First-principles data

DFT (PBEsol) gives the W solute atom at the (0001) surface of Ru [P63/mmc] (W substituting for a surface Ru atom at the foot of the close-packed A step (square microfacet), one per 8.1 Å of step, unreconstructed vicinal (01-19) surface, alternating A and B steps, mean terrace width 10.5 Å) a magnetic moment on the W atom of 0.0 μ_B.
r²SCAN+rVV10 gives a Ba-on-Ge substitution in cristobalite-like GeSe2 [I-42d] an unpaired-spin count for q = +2 of 0.0, an unpaired-spin count for q = +1 of 1, an unpaired-spin count for q = 0 of 0.0 and an unpaired-spin count for q = -2 of 0.0.
r²SCAN+rVV10 gives Cu_6 on Si(100)-(2×1) fully terminated by Cl at one Cl per dimer atom (lowest in energy among the heaped or upright isomers) (remark: an atom lies within the surface) a Bader net charge on the supported cluster (positive = electron-deficient) of 0.26 e and an E_adh, frozen free-cluster reference (positive = bound) of 6.88 eV.
PBEsol on r²SCAN geometries predicts that Cd diffusing by the vacancy mechanism in MoN [Pnma] (substituting for Mo, with an Mo vacancy partner, cell setting b < c < a) (remark: the same calculation in r2SCAN missed its lab check; the perfect host can distort, which makes this less sure; a structure wasn't relaxed in its final electronic state) has an extrinsic diffusion activation energy (fixed vacancy concentration) of 2.78 eV.
DFT (r2SCAN) gives the 11 non-hydroxyl O atoms (those within 4 Å of the defect) at interstitial H (charge -1; as a hydroxyl; nearest metals In at 2.4 Å, Ga at 2.4 Å, In at 2.6 Å, In at 2.6 Å and In at 3.1 Å) in amorphous indium gallium oxide with an atomic In:Ga ratio of 2:1 (remark: not checked against measurements; a learned potential made the glass; metals trap two of the electrons, and in HSE06 such forms are almost never as stable as charge +1; includes a lasting rearrangement of the glass; without the cell's charged background, about 0.2 eV higher per unit of positive charge) a mean O 1s ΔBE (initial state, same atoms, defective minus defect-free) of 0.02 eV.
hybrid DFT (HSE06) gives O on N's site with added H near the interface of pseudomorphic Al0.25Ga0.75N on GaN(0001) (4.2 Å into the GaN from its (0001) gallium-face interface with Al0.25Ga0.75N (interface 1)) (remark: one site in one model; the passivant doesn't stay bonded at the defect) a net magnetic moment (spin only) in charge state 0 of 0.00 μ_B.
harmonic transition-state theory on RPBE//rev-vdW-DF2 gives CoH(PF3)4* → CoH(PF3)3* + PF3* on the (100) face of CoSi, Co/Si-terminated, with 6.4 Cl nm⁻² preadsorbed (1.56 nm² of surface per periodic cell) (remark: may be too fast, as any rise to the separated fragments isn't counted; the reactant is unbound in this method, so this means little) a log10 of the forward rate coefficient in s⁻¹ at 200 °C of -6.4, a log10 of the forward rate coefficient in s⁻¹ at 300 °C of -3.0 and a log10 of the forward rate coefficient in s⁻¹ at 400 °C of -0.7.
rev-vdW-DF2//r²SCAN+rVV10 predicts that the reaction NH3(g) + C2H5* → NH2* + C2H6(g) (exchange with a surface group; the molecule's H atom bonds to the surface group's C atom, and the rest of the molecule stays on the surface) at a surface In atom on otherwise unpassivated InN(11-20) surface (adjacent N-H group, surface supercell of 1.40 nm²) (remark: not checked against measurements; the barrier may be largely the molecule's release from another site; the path ends above the lowest product, and the step's own rise may be far lower) has an energetic span δE, max(Ej − Ei) with state j after state i, desorption included of 1.71 eV.
RPBE on r²SCAN geometries predicts that Y migration by the vacancy mechanism in WSi2 [I4/mmm] (on W's site, paired with a vacancy of W) (remark: the same calculation in r2SCAN missed its lab check; may not be converged with the cell's size; an upper bound) has an extrinsic diffusion activation energy (fixed vacancy concentration) of 5.49 eV.
r²SCAN on HSE06 geometries gives a complex of a Si-on-Hf substitution and a C-on-O substitution in polar orthorhombic HfO2 [Pca21] (charge +1, spin 1/2, on the O site with 4 Hf at a mean 2.18 Å, about C1 symmetry, nucleus: O with 1 C at 1.43 Å and 3 Hf at 2.13 to 2.36 Å, 1.43 Å from the atom with the most spin) (remark: the electron may be partly the host's own) a CQ(¹⁷O) of -7.43 MHz and an integrated spin magnetization in the atom's Voronoi volume of 0.088 electrons.
B3LYP-D4/C-PCM gives the second TS in the Si-O bond-breaking reaction of the SiO2 model cluster Si(OSiH3)F2-OSiH3 with HF2⁻(aq) (2 further explicit waters, etchant at 1 mol/L, associative path; at this point: Si-F forms and H transfer) a Si(central)–O(leaving) bond length of 1.692 Å, an abs(ν_imag) of 177 cm^-1, an incipient Si–F bond length of 2.168 Å and an attack angle relative to the bond to the leaving group of 177 deg.
HSE06//r²SCAN+rVV10 gives the reaction HCl(g) → Cl(surface) + 1/2 H2(g) on GaAs(110) slab, initially bare, with Cl surface coverage of 13.3 atoms per square nanometre (simulation cell with a 1.35 nm² cross-section parallel to the surface) (remark: r2SCAN+rVV10 missed its lab check on metals; a rebuilt layer, which a real surface needn't reach) an average ΔE of reaction over the coverage range from zero to the present coverage of -0.46 eV.